DFT results

With r2SCAN, we obtain for Ba₇Cl₂F₁₂ (space group P-6, #174) (remark: signs depend on the cell's orientation) a piezoelectric charge constant (d11) of 3.2 pC/N and a piezoelectric charge constant (d22) of 2.2 pC/N.

Calculations on n-type carriers in V₂Ca₃O₈ (space group R-3m, #166) with r2SCAN + spin-orbit coupling yield a Seebeck coefficient at 900 K and a carrier concentration of 1e+18 cm⁻³ of -815 μV K⁻¹, a Seebeck coefficient at 900 K and a carrier concentration of 1e+19 cm⁻³ of -616 μV K⁻¹, a Seebeck coefficient at 900 K and a carrier concentration of 1e+20 cm⁻³ of -418 μV K⁻¹ and a Seebeck coefficient at 900 K and a carrier concentration of 1e+21 cm⁻³ of -222 μV K⁻¹.